Formula & Space group & Case & Theory & EA [eV] \\
\hline
Si4C3Ge & Pmn21 & (100) surface, 8.0 Å film & r²SCAN & 4.53 \\